Simulation summary

DFT (r2SCAN) gives delafossite CuYO2 in R-3m, #166 a theoretical density of 5.00 g/cm3, an energy above the lowest-energy combination of other phases of 21 meV/atom and an atomisation energy per atom of 6.00 eV per atom.
r2SCAN+rVV10 predicts that InSiSe3 in P-31m, #162 has a theoretical density of 5.04 g/cm3, an energy above the lowest-energy combination of other phases of -51 meV/atom and an atomisation energy per atom of 3.72 eV per atom.
r2SCAN+rVV10 predicts that ordered Hg0.25Cd0.75Te in I-42m, #121 has a theoretical density of 6.28 g/cm3, an energy above the lowest-energy combination of other phases of 3 meV/atom and an atomisation energy per atom of 2.27 eV per atom.
DFT (r2SCAN) gives Ni4ScY2La in Pmm2, #25 a theoretical density of 6.26 g/cm3, an energy above the lowest-energy combination of other phases of 39 meV/atom, an atomisation energy per atom of 4.69 eV per atom and a total density of states (TDOS) at E_F of 0.63 per eV per atom.
optB86b-vdW gives InOF in Pmmn a theoretical density of 6.28 g/cm3. Measurements on InOF (Fddd) find a density of 6.6 g/cm³.
DFT (r2SCAN) predicts that Fe26Pt3 in R3m has a theoretical density of 9.36 g/cm3, an energy above the lowest-energy combination of other phases of 125 meV/atom, an atomisation energy per atom of 4.76 eV per atom and a total density of states (TDOS) at E_F of 0.73 per eV per atom.
r2SCAN+D4 gives gallium telluride in Cmc21, #36 a theoretical density of 5.30 g/cm3 and an energy above the lowest-energy combination of other phases of -88 meV/atom. In experiments on GaTe (monoclinic, C2/m), the density is 5.44 g/cm³.
DFT (r2SCAN) gives ZrNiGe in P-62m a theoretical density of 7.91 g/cm3, an energy above the lowest-energy combination of other phases of 98 meV/atom, an atomisation energy per atom of 5.50 eV per atom and a total density of states (TDOS) at E_F of 0.51 per eV per atom.
DFT (r2SCAN) gives CsNa2Si17 in Fd-3m a theoretical density of 2.71 g/cm3, an energy above the lowest-energy combination of other phases of -19 meV/atom, an atomisation energy per atom of 4.16 eV per atom and a total density of states (TDOS) at E_F of 0.26 per eV per atom.
r2SCAN+D4 gives Bi20Se3 in R-3m a theoretical density of 9.29 g/cm3, an energy above the lowest-energy combination of other phases of 7 meV/atom and a total density of states (TDOS) at E_F of 0.09 per eV per atom.
DFT (r2SCAN) predicts that Cu4BiAg2O8 in C2/m, #12 has a theoretical density of 6.18 g/cm3, an energy above the lowest-energy combination of other phases of 91 meV/atom, an atomisation energy per atom of 3.71 eV per atom and a total density of states (TDOS) at E_F of 0.09 per eV per atom.
DFT (r2SCAN) predicts that Ta4Zr4N11 in C2/m, #12 has a theoretical density of 7.65 g/cm3, an energy above the lowest-energy combination of other phases of 133 meV/atom, an atomisation energy per atom of 7.05 eV per atom and a total density of states (TDOS) at E_F of 0.19 per eV per atom.
DFT (r2SCAN) gives Cu3Ba4Te3 in P-3m1, #164 a theoretical density of 5.24 g/cm3, an energy above the lowest-energy combination of other phases of 74 meV/atom, an atomisation energy per atom of 3.87 eV per atom and a total density of states (TDOS) at E_F of 0.26 per eV per atom.
r2SCAN+rVV10 gives vanadium dioxyfluoride in C2/m, #12 a theoretical density of 2.88 g/cm3 and an atomisation energy per atom of 5.52 eV per atom.
r2SCAN+rVV10 gives Zn3SbTe2 in Cmc21, #36 a theoretical density of 5.70 g/cm3, an energy above the lowest-energy combination of other phases of 93 meV/atom, an atomisation energy per atom of 2.42 eV per atom and a total density of states (TDOS) at E_F of 0.31 per eV per atom.
r2SCAN+U predicts that V2Tm2O7 in P-1, #2 has a theoretical density of 5.95 g/cm3 and an energy above the lowest-energy combination of other phases of 69 meV/atom.
DFT (r2SCAN) gives Ga3Pt5 in Cmmm, #65 a theoretical density of 16.53 g/cm3, an energy above the lowest-energy combination of other phases of 23 meV/atom, an atomisation energy per atom of 5.20 eV per atom and a total density of states (TDOS) at E_F of 0.31 per eV per atom.
DFT (r2SCAN) predicts that magnesium pyroarsenate in C2/c, #15 has a theoretical density of 3.83 g/cm3 and an atomisation energy per atom of 4.69 eV per atom. Experiment gives Mg2As2O7 (thortveitite type, C2/m) a density of 3.982 g/cm³ (directly measured density).
r2SCAN+rVV10 predicts that La2YMgO5Cl in Pcca has a theoretical density of 5.59 g/cm3, an energy above the lowest-energy combination of other phases of 71 meV/atom and an atomisation energy per atom of 6.54 eV per atom.
r2SCAN+rVV10 predicts that RbSbS3 in Pca21 has a theoretical density of 3.44 g/cm3, an energy above the lowest-energy combination of other phases of 41 meV/atom and an atomisation energy per atom of 3.23 eV per atom.
r2SCAN+rVV10 gives Sn3Ca9Na2O4 in Cmmm, #65 a theoretical density of 3.57 g/cm3, an energy above the lowest-energy combination of other phases of 66 meV/atom, an atomisation energy per atom of 4.24 eV per atom and a total density of states (TDOS) at E_F of 0.03 per eV per atom.
DFT (r2SCAN) predicts that ZnAl2GeP4 in I-4 has a theoretical density of 3.24 g/cm3, an energy above the lowest-energy combination of other phases of 14 meV/atom and an atomisation energy per atom of 3.76 eV per atom.
DFT (r2SCAN) gives AcOF in R-3m a theoretical density of 8.17 g/cm3, an energy above the lowest-energy combination of other phases of -59 meV/atom and an atomisation energy per atom of 6.55 eV per atom. Experiment gives AcOF (CaF2 type, Fm-3m) a density of 8.28 g/cm³ (X-ray density from lattice constants, X-ray diffraction).
r2SCAN+U predicts that Y6V5SiO24 in I-4m2 has a theoretical density of 4.19 g/cm3 and an energy above the lowest-energy combination of other phases of 33 meV/atom.
r2SCAN+rVV10 predicts that MgLiGeS3 in P-31m, #162 has a theoretical density of 2.97 g/cm3, an energy above the lowest-energy combination of other phases of -11 meV/atom and an atomisation energy per atom of 3.95 eV per atom. In the lab, MgLiGeS3 (phase not stated) shows a density of 2.953 g/cm³ (calculated from X-ray cell).
DFT (r2SCAN) gives Ir3S8 in R-3, #148 a theoretical density of 7.53 g/cm3, an energy above the lowest-energy combination of other phases of -13 meV/atom and an atomisation energy per atom of 4.53 eV per atom.
r2SCAN+D4 gives Pt2CuSe6 in P-31m, #162 a theoretical density of 8.62 g/cm3, an energy above the lowest-energy combination of other phases of 43 meV/atom and a total density of states (TDOS) at E_F of 0.42 per eV per atom.
DFT (r2SCAN) predicts that Ta3Ti5N8 in Im-3m, #229 has a theoretical density of 9.32 g/cm3, an energy above the lowest-energy combination of other phases of 110 meV/atom, an atomisation energy per atom of 6.96 eV per atom and a total density of states (TDOS) at E_F of 0.39 per eV per atom.
DFT (r2SCAN) predicts that Al4Ni3O9 in Cm, #8 has a theoretical density of 4.75 g/cm3, an energy above the lowest-energy combination of other phases of 37 meV/atom and an atomisation energy per atom of 5.85 eV per atom.
DFT (r2SCAN) gives GaAuO2 in I-4m2, #119 a theoretical density of 8.46 g/cm3, an energy above the lowest-energy combination of other phases of 123 meV/atom and an atomisation energy per atom of 4.20 eV per atom.
r2SCAN+U gives LiCuO2 in P-1 a theoretical density of 4.64 g/cm3 and an energy above the lowest-energy combination of other phases of 20 meV/atom.
r2SCAN+U gives NiPb2F6 in I4/mmm, #139 a theoretical density of 7.99 g/cm3 and an energy above the lowest-energy combination of other phases of 10 meV/atom.